DFT results

* Sb on the Si site at the Si-terminated CoSi2(111)/Si-terminated 3C-SiC(111) coincidence interface, one solute atom per 1.10 nm², matched at 9:13 surface cells, rotated by 13.9°, SiC strained by 1.5% and 1.5%: RPBE (remark: the same calculation in r2SCAN missed its lab check; an idealized interface, with no sites tried inside the SiC) change in ideal work of separation per segregant atom, Rice-Wang thermodynamic model, segregant on the CoSi2 fracture surface (negative if embrittling) -1.82 eV
* clean Ru(0001), reaction C3H8ClSi* + H2O → SiMe3Cl + OH* at a full inhibitor layer of chlorotrimethylsilane (bound by SiMe3Cl → SiC3H8Cl* + ½ H2; 1.9 per nm²), 1.57 nm² cell, gas at 10 Pa: transition-state theory on r2SCAN+rVV10 (remark: this method missed its lab check on layers' densities and losses; a barrierless path may exist; some of the layer's molecules broke further as it was packed; the reference surface relaxed to a lower form; the surface rearranged as it relaxed) log k_b (base 10, backward reaction, s⁻¹) at 250 °C 3.2, log10 γ (γ = reaction probability per collision) at 250 °C -11.9
* regular O atom near the interface of amorphous SiO2 on β-Ga2O3(-201), 1.2 Å into the β-Ga2O3 from interface 2, total charge +1, reaction: O-H → H on another O, sought towards the channel's middle: DFT (r2SCAN) (remark: one path at one site in one model; only H's modes are counted; not checked against measurements) zero-point vibrational energy (ZPVE) correction to the forward barrier height, with H -0.140 eV, ZPE(TS) − ZPE(initial state), D isotope -0.099 eV, zero-point shift of the backward barrier, protium -0.137 eV, ZPVE correction to the reverse reaction barrier with D -0.097 eV, reaction-energy shift from zero-point motion for ¹H -0.003 eV, ZPE(final state) − ZPE(initial state), D isotope -0.002 eV
* PF3 on β-Mo2N(001) with both Mo and N atoms in the terminating layer: r2SCAN+rVV10//rev-vdW-DF2 (remark: the same calculation in rev-vdW-DF2 missed its lab check on binding energies; some starts fell apart, so it may be short-lived) Gibbs free energy change on adsorption (harmonic) at 200 °C and 10 Pa -0.58 eV, Gibbs free energy change on adsorption (harmonic) at 300 °C and 10 Pa -0.33 eV, Gibbs free energy change on adsorption (harmonic) at 400 °C and 10 Pa -0.08 eV
* gas-phase reaction VOCl3 + NH3 → VOCl2(NH2) + HCl: transition-state theory on PBE0-D3(BJ) (remark: not checked against measurements; the barrier from the reactants' complex may be much higher) log10 of the pseudo-first-order rate constant in s⁻¹ at 100 Pa of co-reactant and 200 °C -4.4, log10 of the pseudo-first-order rate constant in s⁻¹ at 100 Pa of co-reactant and 300 °C -3.1, log10 of the pseudo-first-order rate constant in s⁻¹ at 100 Pa of co-reactant and 400 °C -2.2
* isolated neutral Na–Na atom pair, lowest electronic state found, spin-unrestricted: scalar-relativistic r2SCAN ⟨S²⟩ value at R = 2.4 Å 0.00, ⟨S²⟩ value at R = 2.6 Å 0.00
* amorphous Al2O3 on amorphous InGaZnO4, In atom (bonded to 3 O at 2.06 to 2.19 Å and 1 N at 2.16 Å; bonded to the added N; 1.0 Å into the amorphous Al2O3 from the interface) at an O vacancy with added N (charge -1; 2.6 Å into the amorphous Al2O3 from the interface) in a stack: HSE06 ΔSCF (remark: atoms' shifts narrowly missed their lab check; one small model of the interface; includes a wider rearrangement of the stack; the band offset between the layers probably has the wrong sign) In 3d core-level shift with respect to the mean binding energy in the interior of a-InGaZnO4 without the defect 0.33 eV
* gas-phase reaction SiF3(NHiPr) → SiF3(NH2) + propene: ωB97M(2)//PBE0-D3(BJ) (remark: not checked against measurements) reaction enthalpy change, ΔH_rxn (298 K) 69.3 kJ/mol
* Cu2Cd Laves phase in P63/mmc, (10-11) top surface, current in that plane and perpendicular to [-12-10], single crystal with fully diffuse surfaces: r2SCAN + a Boltzmann size-effect model (remark: not checked against measurements; its bulk resistivity comes from a calculation that missed its lab check) electrical resistivity as a 5 nm thin film at 295 K 17.8 μΩ·cm, electrical resistivity as a 10 nm thin film at 295 K 13.0 μΩ·cm, electrical resistivity as a 20 nm thin film at 295 K 10.4 μΩ·cm
* NiSi in Pnma, diffusion of interstitial helium, on the way He takes a site of Si and pushes that atom out, in the fastest direction, along [010]: PBEsol + harmonic transition-state theory on rescaled r2SCAN geometries and vibrations (remark: not checked against measurements; most of the impurity would be trapped at vacancies, so a measured diffusivity would be lower) common logarithm of the diffusion constant in m² s⁻¹ at 100 °C -19.8, common logarithm of the diffusion constant in m² s⁻¹ at 400 °C -13.6, common logarithm of the diffusion constant in m² s⁻¹ at 800 °C -10.6, apparent activation energy of the diffusion coefficient at 400 °C 1.04 eV, common logarithm of the diffusion frequency factor D₀ in m²/s at 400 °C -5.8
* RhAl in Pm-3m, free-standing 1.05 nm thick (110) film, 5 atomic layers, with 8 Cl atoms/nm² adsorbed in an ordered layer on the top face: RPBE on rescaled r2SCAN geometries (remark: this method missed its lab check on elements' work functions) WF (avg. of top and bottom faces) 4.90 eV
* gaseous HfCl4(C2H4), name: tetrachloro(ethylene)hafnium: B2GP-PLYP-D3(BJ)//ωB97X-D3(BJ) (remark: not checked against measurements; DFT may falsely share the charge between the ion's pieces) adiabatic IE to a weakly bound cationic complex of fragments 9.81 eV
* otherwise H-passivated Si(001)-2×1 surface, reaction Cl* + H* → HCl(g) (recombinative desorption) at facing atoms of two dimer rows (Si-Cl and Si-H), 2.36 nm² cell: ωB97M-V//r2SCAN+rVV10 (remark: not checked against measurements) ΔE to the non-interacting products (reaction energy) 3.54 eV
* interstitial C at the coincidence interface of Si-terminated CoSi2(111) with two sheets of graphene, one solute atom per 1.10 nm², matched at 3:7 surface cells, rotated by 10.9°, graphene strained by 0.1% and 0.1%: RPBE+D4 (remark: the same calculation in r2SCAN missed its lab check; an idealized interface, with no sites tried inside the graphene) change in ideal work of separation per segregant atom, Rice-Wang thermodynamic model, segregant on the CoSi2 fracture surface (negative if embrittling) 0.06 eV
* isolated neutral C–Zr diatomic system, lowest electronic state found, relative to the separate atoms: scalar-relativistic CCSD(T) (remark: not checked against measurements) interaction energy ΔE_int at 1 Å 35.73 eV, interaction energy ΔE_int at 1.1 Å 18.63 eV, interaction energy ΔE_int at 1.2 Å 8.545 eV, interaction energy ΔE_int at 1.3 Å 2.518 eV, interaction energy ΔE_int at 1.4 Å -1.067 eV, interaction energy ΔE_int at 1.5 Å -3.066 eV
* 4H-SiC, arsenic atom occupying a silicon lattice site, on the 2a site with 4 C neighbours at a mean 1.88 Å, in the growth that favours it most, with chemical potentials relative to the elements of 0 eV for As and -0.59 eV for Si: r2SCAN with HSE06 band edges + a hydrogenic model with r2SCAN's band mass (remark: not checked against measurements) defect formation energy at the valence band maximum (q = 0) 3.24 eV